Calculated properties

| crystal | symmetry | system | theory | remark | surface energy [J/m²] |
|---|---|---|---|---|---|
| L10 PtFe(110) slab | P4/mmm | 5.7 Å thick | SevenNet-0 (machine-learned potential) | - | 1.78 |
| RuCu | R-3m | (10-10) surface, 6.0 Å film | GGA-PBEsol | - | 2.48 |
| AgAl3 | C2/m | (001) surface, 9.6 Å film | GGA-PBEsol | - | 1.04 |
| Pb₃S₂Se(110) slab | I4/mmm | 12.2 Å thick | PET-OMAD-S (machine-learned potential) | - | 0.20 |
| zinc-blende BP | F-43m | (110) surface, 20.9 Å film | MACE-MPA-0 (machine-learned potential) | - | 1.70 |
| GaAl₄N₅(100) slab | C2/m | 4.2 Å thick | GGA-PBE | - | 3.76 |
| RuNiSi₄(101) slab | P4/mmm | 6.4 Å thick | PET-MAD-S 1.6 (machine-learned potential) | - | 1.22 |
| alpha-Ga2O3 | R-3c | (0001) surface, 9.0 Å film | WC | doubtful: it includes the strain energy of another functional's geometry | 1.11 |
| rocksalt InN(110) slab | Fm3̄m | 11.5 Å thick | GGA-PBE | doubtful: it includes the strain energy of another functional's geometry | 1.43 |
| InSb(100) slab | Imm2 | 8.4 Å thick | SevenNet-0 (machine-learned potential) | - | 0.22 |
| zincospiroffite (Zn₂Te₃O₈) | - | (001)-oriented surface, 17.3 Å thick | GGA-PBE | doubtful: it includes the strain energy of another functional's geometry | 0.32 |
| LuNi₂B₂C(100) slab | I4/mmm | 6.9 Å thick | r²SCAN | doubtful: it includes the strain energy of another functional's geometry | 2.48 |
| ScAuGe | F-43m | (110) surface, 6.7 Å film | optB88-vdW | doubtful: it includes the strain energy of another functional's geometry | 1.61 |
| zinc-blende AlP | F-43m | (110) surface, 7.7 Å film | r²SCAN | - | 1.03 |
| WGeSi(001) slab | Cmcm | 9.3 Å thick | GGA-PBE | - | 1.86 |
| CuPt(110) slab | P4/mmm | 9.8 Å thick | GGA-PBEsol | doubtful: it includes the strain energy of another functional's geometry | 2.12 |